DFT results

Crystal; Symmetry; Theory; Remark; ΔE_mix vs. Pm3̄m FeSi and Pm3̄m FeGe [meV per atom]
ordered FeSi₀.₂₅Ge₀.₇₅; Im3̄m; DFT-LDA; doubtful: it includes the strain energy of another functional's geometry; 26.89
ordered FeSi₀.₇₅Ge₀.₂₅; Im3̄m; RPA@r2SCAN; -; 28.34